DFT results

compound & symmetry & method & remark & bulk modulus [GPa] \\
\hline
C3 Zn2 Zr5 & R-3m & PET-MAD-S 1.6 (machine-learned potential) & - & 125 \\
BaSrCaLaTe4 & P2/m & PBEsol & - & 42 \\
C1 S3 Sb2 Y6 & C2/m & MACE-MPA-0 (machine-learned potential) & - & 59 \\
Ca1 In4 La1 & F-43m & HSE06 & - & 50 \\
Co1 Mo2 Ru1 & P4/mmm & PBEsol & - & 294 \\
Au2 Ni5 Sb1 & I4/mmm & PBEsol & - & 196 \\
Cu1 N2 Ti1 & Pnma & PET-OMat-S (machine-learned potential) & - & 160 \\
MoAu3 & Pmmn & SevenNet-0 (machine-learned potential) & doubtful: it relaxed to a cell whose proportions differ from the given one's by over 8% & 136 \\